Simulation summary

Calculations on the reaction O-H* + MoCl5 → O-MoCl4* + HCl at a full inhibitor layer of bis(dimethylamino)dimethylsilane (bound by SiMe2(NMe2)2 + H* → SiC4H12N* + C2H7N; 2.1 per nm²), less one molecule per cell, on non-crystalline SiO₂ with 4.1 surface OH groups per square nanometer (1.45 nm² cell, gas at 10 Pa) with transition-state theory on rev-vdW-DF2//r2SCAN+rVV10 (remark: not checked against measurements; one patch of a glass that a learned potential made; the reference layer relaxed to a lower form; the slab has a lower form; with estimated vibrations) yield an Arrhenius parameter Ea for the rate constant from the adsorbed state at 400 °C of 0.92 eV, a log10 of the rate constant from the adsorbed state in s⁻¹ at 400 °C of 6.3, a log10 of the reverse rate constant in s⁻¹ at 400 °C of 7.6, an Arrhenius activation energy for desorption of the gaseous product at 400 °C of 0.20 eV, a base-10 logarithm of the product desorption rate constant in s⁻¹ at 400 °C of 12.8 and a log10 of the reactive uptake coefficient at 400 °C of -6.4.